r2SCAN+rVV10 gives GaIrSe3 (C2/m, #12) a crystallographic density D_x of 7.87 g/cc, a formation energy ΔE_cp relative to the most competing phases of 80 meV atom⁻¹ and a cohesive energy (E_coh) of 4.20 eV atom⁻¹.
r²SCAN gives Ni3Si2 (Pmmn) a crystallographic density D_x of 6.74 g/cc, a formation energy ΔE_cp relative to the most competing phases of 59 meV atom⁻¹, a cohesive energy (E_coh) of 5.09 eV atom⁻¹ and a density of states at the Fermi level of 0.39 per eV per atom. Experimentally, Ni3Si2 (orthorhombic, Cmc21) has a density of 6.71 g/cm³ (calculated from X-ray lattice constants).